Crystal & Space group & Case & Method & Remark & Result \\
\hline
B3 magnesium selenide & - & iron incorporated on the magnesium sublattice, 1 of 27 replaced & GGA-PBE & doubtful: it includes the strain energy of another functional's geometry & substitution energy E$_{sub}$ 2.90 eV \\
ZrTiSi$_2$ & Pmn2$_1$ & (100) facet, 3.7 Å slab & DFT-LDA & - & electron work function 4.25 eV \\
AuAg$_3$ & P6$_3$/mmc & gallium incorporated on the gold sublattice, 1 of 6 replaced & GGA-PBEsol & doubtful & substitution energy E$_{sub}$ 0.02 eV \\
In$_2$PBi & R3m & (11$\bar{2}$0) facet, 6.6 Å slab & GGA-PBE & - & EA 4.06 eV \\
Hf$_3$TiN$_4$ & Pm$\bar{3}$m & neutral titanium vacancy, supercell of 32 atoms & GGA-PBE & - & density of electronic states g(E) within roughly 0.4 eV on either side of the Fermi level 0.358 states/eV per atom \\
NaMoO$_2$ & R$\bar{3}$m & (11$\bar{2}$0) facet, 5.7 Å slab & GGA-PBE & - & EA 1.89 eV \\
SnGeS$_2$ & - & aluminum incorporated on the tin sublattice in a sheet, 25% Al doping & PW91 & doubtful & EA 4.34 eV \\
Li$_2$ZrWO$_6$ & R3 & - & HSE06@PBE & - & calculated largest energy gap near the Fermi level 4.966 eV; calculated gap between the highest occupied and lowest unoccupied levels 4.966 eV \\